{"formula": "Cd3ZnS2Se2", "sg": "Pm, #6", "case": "-2.4% biaxial strain in the (001) plane", "xc": "DFT-PBEsol", "conduction-band effective mass [m₀]": 0.09}
{"formula": "InAl5P6", "sg": "Cm, #8", "case": "on the lattice of GaAl5P6", "xc": "PBE+D3(BJ)", "remark": "doubtful", "conduction-band effective mass [m₀]": 0.33}
{"formula": "In2GaAlN4", "sg": "Cm, #8", "xc": "AM05", "conduction-band effective mass [m₀]": 0.10}
{"formula": "In2GaAlS6", "sg": "P-6m2, #187", "xc": "GLLB-SC", "conduction-band effective mass [m₀]": 0.18}
{"formula": "La2YAlO6", "sg": "Pm, #6", "xc": "MS2", "conduction-band effective mass [m₀]": 0.55}
{"formula": "KLiNb2O6", "sg": "R32, #155", "case": "at 8 GPa", "xc": "DFT (LDA)", "conduction-band effective mass [m₀]": 0.48}
{"formula": "Mo4S3Se4Te", "sg": "P3m1, #156", "xc": "GFN1-xTB (tight binding)", "remark": "doubtful: it relaxed to a cell whose proportions differ from the given one's by over 8%", "conduction-band effective mass [m₀]": 0.80}
{"formula": "InGa2AlO6", "sg": "Cm", "case": "+0.75% shear strain between [001] and [010]", "xc": "DFT-PBE", "conduction-band effective mass [m₀]": 0.25}
{"formula": "HfSnSe4", "sg": "P-3m1, #164", "case": "+1.6% biaxial strain in the (0001) plane", "xc": "PBE+D3(BJ)", "remark": "doubtful: the gap is so narrow that the bands may be inverted", "conduction-band effective mass [m₀]": 0.38}
{"formula": "Sr2ZrSnO6", "sg": "C2/m, #12", "xc": "DFT (LDA)", "conduction-band effective mass [m₀]": 0.50}
{"formula": "SrCaHf2O6", "sg": "I-42m", "case": "on the lattice of SrCaTi2O6", "xc": "DFT-r2SCAN", "conduction-band effective mass [m₀]": 0.86}
{"formula": "ordered AlSe0.75S0.25", "case": "ultrathin sheet", "xc": "DFT-r2SCAN", "remark": "doubtful", "conduction-band effective mass [m₀]": 0.50}
{"formula": "ordered CdS0.75Se0.25", "sg": "Pm, #6", "xc": "PBE+D3", "conduction-band effective mass [m₀]": 0.11}
{"formula": "YSc2InN4", "sg": "I4/mmm, #139", "xc": "revPBE", "conduction-band effective mass [m₀]": 0.34}
{"formula": "Ge2N2O", "sg": "Cmc21, #36", "case": "+2.4% uniaxial strain along [001], other dimensions held", "xc": "PBE+D3", "conduction-band effective mass [m₀]": 0.31}
{"formula": "Ga3Al3As5Sb", "sg": "Cm", "case": "+2% biaxial strain in the (001) plane, other dimensions held", "xc": "mBJ", "conduction-band effective mass [m₀]": 0.14}
{"formula": "CaF2", "sg": "Fm-3m", "xc": "DFT (LDA)", "conduction-band effective mass [m₀]": 0.55}
{"formula": "CsFeMo2O8", "sg": "P-3m1, #164", "xc": "SCAN", "remark": "doubtful", "conduction-band effective mass [m₀]": 1.38}
{"formula": "CdGeO3", "sg": "R-3c, #167", "case": "+1% biaxial strain in the (0001) plane", "xc": "DFT-r2SCAN", "conduction-band effective mass [m₀]": 0.20}
{"formula": "ordered Ge0.5Si0.5O2", "sg": "P2, #3", "case": "-1% uniaxial strain along [001]", "xc": "DFT-PBEsol", "conduction-band effective mass [m₀]": 0.51}
{"formula": "BaSrTi2O6", "sg": "Pm", "case": "+2.4% biaxial strain in the (100) plane, other dimensions held", "xc": "DFT-PBEsol", "conduction-band effective mass [m₀]": 0.69}
{"formula": "InCu7O4", "sg": "C2/m, #12", "xc": "PBE+D4", "conduction-band effective mass [m₀]": 0.21}
{"formula": "MgZnSnGeO6", "sg": "R3, #146", "case": "at 6 GPa", "xc": "RPBE", "conduction-band effective mass [m₀]": 0.27}
{"formula": "Mg2TlAlCl8", "sg": "Cmmm, #65", "case": "at 2 GPa", "xc": "DFT-PBEsol", "conduction-band effective mass [m₀]": 0.55}